DFT results

ZnAlPS (Pmm2)
functional: r²SCAN+rVV10
bulk modulus: 83 GPa

wurtz-kesterite Li2ZnGeSe4
functional: TASK
computed excess of the least direct gap over the band gap in TASK: 0.15 eV

Ba3SnBr2 (Immm)
functional: r²SCAN+rVV10
shear modulus: 11 GPa
Young's modulus: 28 GPa

Sr6BiAl(BO3)6 (R-3)
functional: hybrid DFT (HSE06)
volume: 12.4 Å³ per atom

Pb3CrO6 (Cmc21)
functional: DFT (r2SCAN)
bulk modulus: 46 GPa

Fe4GeAs3 (R3)
functional: DFT (r2SCAN)
density: 7.38 g/cm³
energy above competing phases: 244 meV/atom
cohesive energy: 3.76 eV/atom
states at Fermi level: 0.48 per eV per atom

AgCuZnGeTe4 (I-4)
functional: DFT (r2SCAN)
strength of the strongest infrared line: 214 km/mol per formula unit
strength per volume of all the infrared lines: 3.23 km/mol per Å³
share of the strongest infrared line in the strength of all: 29 %
highest vibration at Γ, without the longitudinal shift: 218 cm⁻¹

(101) Sc2SiTe surface (I41/amd)
functional: DFT (r2SCAN)
surface energy: 0.69 J/m²

CaZn2As2 (P-3m1)
functional: r²SCAN+rVV10
lattice thermal conductivity in its best direction at 300 K by the Boltzmann equation in r2SCAN: 5.97 W/(m K)

elpasolite Rb2NaCuF6
functional: r²SCAN+U
shear modulus: 29 GPa
Young's modulus: 73 GPa

(10-1) double perovskite La2ZnTiO6 surface
functional: DFT (PBEsol)
surface energy: 1.13 J/m²

Zn2Ge2SbAs3 (C2)
functional: DFT (r2SCAN)
lattice thermal conductivity in its best direction at 300 K by the Boltzmann equation in r2SCAN: 16.05 W/(m K)

Y2MgSn2 (P4/mbm)
functional: DFT (r2SCAN)
bulk modulus: 66 GPa

SnO(SeO4) (C2/c)
functional: r²SCAN+rVV10
net magnetic moment: 0.00 μB per atom

matlockite-type SrBrF (P4/nmm)
functional: DFT (r2SCAN)
shear modulus: 23 GPa
Young's modulus: 58 GPa

YMgGa (P-62m)
functional: DFT (r2SCAN)
density: 4.50 g/cm³
energy above competing phases: -50 meV/atom
cohesive energy: 3.47 eV/atom
states at Fermi level: 0.11 per eV per atom

Li2BaGeO4 (I-42m)
functional: Boltzmann equation in the hybrid HSE06
mean width of the phonons, as a share of their frequency, at 300 K by the Boltzmann equation in HSE06: 8.20 %

CaCr2O(PO4)2 (Pnma)
functional: r²SCAN+U
free path beyond which half of the heat is carried at 300 K by the Boltzmann equation in r2SCAN+U: 17.8 nm
share of the heat-carrying phonons' scattering that is by four-phonon collisions at 300 K by the Boltzmann equation in r2SCAN+U: 20.1 %

Si2BAs (R3m)
functional: DFT (r2SCAN)
shear modulus: 86 GPa
Young's modulus: 203 GPa

NbFe2B4 (Immm)
functional: DFT (r2SCAN)
largest atomic moment: 2.01 μB
magnetisation: 0.00 T
size of the spin polarisation at Fermi level: 0.00 %
lead of parallel spins over the best other order: -53 meV per magnetic atom

Bi2TeS2 (R3m)
functional: r²SCAN+rVV10
volume: 28.9 Å³ per atom

VFeAs2 (Pmc21)
functional: r²SCAN, from the optical spectrum
plasma energy of the free electrons: 1.07 eV

Rb3Mn2Br7 (I4/mmm)
functional: hybrid DFT (HSE06)
computed least direct gap: 4.62 eV
computed band gap with spin-orbit coupling: 4.38 eV

Ta7W5 (P4/mmm)
functional: linear response in r²SCAN
electron-phonon coupling λ in r2SCAN: 0.56